Within r2SCAN meta-GGA, a (0 0 1)-oriented surface of Ca2Pr4Zn3 [I4/mmm] is found to have a vacuum work function of 2.52 eV.

A (0001)-oriented surface of NaZrSe2 [R-3m] was studied in r2SCAN meta-GGA, where its vacuum work function equals 1.90 eV.

Within r2SCAN meta-GGA, a (1 0 2)-oriented surface of SrCu4As3 [P4/mmm] is found to have a vacuum work function of 4.24 eV.

Within GGA-PBEsol, a (11-20)-oriented surface of C40 vanadium disilicide [P6422] is found to have a vacuum work function of 4.36 eV. Measurements on VSi2 (P6222) find a work function of 3.2 eV (298 K).

Within r2SCAN meta-GGA, a (2 2 1)-oriented surface of LiPtAl2 [Fm-3m] is found to have a vacuum work function of 3.78 eV.

The (21-30) surface of Hf2IrAl3 [P63/mmc] was studied in GGA-PBEsol, where its vacuum work function equals 4.02 eV.

Within r2SCAN meta-GGA, the (10-16) surface of ScNb4MoB12 [P6/mmm] is found to have a vacuum work function of 4.36 eV.

Within r2SCAN meta-GGA, the (10-12) surface of RuB [P63/mmc] is found to have a vacuum work function of 4.86 eV.

A (0 1 1)-oriented surface of CaRhIr [Cmcm] was studied in r2SCAN meta-GGA, where its vacuum work function equals 3.30 eV.

Within r2SCAN meta-GGA, a (10-12)-oriented surface of C40 tantalum disilicide [P6422] is found to have a vacuum work function of 4.87 eV. In experiments on TaSi2 (P6222), the work function is 4.71 eV (298 K).

A (1 1 0)-oriented surface of MnAg3 [P4/nmm] was studied in r2SCAN meta-GGA, where its vacuum work function equals 4.11 eV.

A (1 7 0)-oriented surface of NbTcB3 [Cmcm] was studied in r2SCAN meta-GGA, where its vacuum work function equals 4.60 eV.

A (0 0 1)-oriented surface of Cu3GeS4 [I-42m] was studied in r2SCAN+rVV10, where its vacuum work function equals 5.65 eV.

A (1 0 0)-oriented surface of MoReSi2 [P21] was studied in r2SCAN meta-GGA, where its vacuum work function equals 4.60 eV.

A (2 1 0)-oriented surface of CoRhP [F-43m] (non-spin-polarized) was studied in r2SCAN meta-GGA, where its vacuum work function equals 4.87 eV.

A (01-13)-oriented surface of Li5Al4 [P-3m1] was studied in r2SCAN meta-GGA, where its vacuum work function equals 3.99 eV.

Within r2SCAN meta-GGA, the (051) surface of Pt3Al4Si4 [Ibam] is found to have a vacuum work function of 4.70 eV.

Within r2SCAN meta-GGA, the (213) surface of ScAu3 [I4/mmm] is found to have a vacuum work function of 4.51 eV.

Within r2SCAN meta-GGA, a (10-10)-oriented surface of Ti7NbN8 [P63/mmc] is found to have a vacuum work function of 3.79 eV.

Within r2SCAN meta-GGA, a (0001)-oriented surface of Li4NiGa2 [R-3m] (non-spin-polarized) is found to have a vacuum work function of 3.00 eV.

A (0 0 1)-oriented surface of W2OsN [P4/nmm] was studied in r2SCAN meta-GGA, where its vacuum work function equals 3.60 eV.

Within r2SCAN meta-GGA, the (110) surface of Th2NiC2 [I4/mmm] (no spin) is found to have a vacuum work function of 2.93 eV.

A (0 3 1)-oriented surface of CoNi2Si6 [Immm] (non-spin-polarized) was studied in r2SCAN meta-GGA, where its vacuum work function equals 4.98 eV.

Within r2SCAN meta-GGA, the (02-21) surface of TaMo2 [P-3m1] is found to have a vacuum work function of 4.06 eV.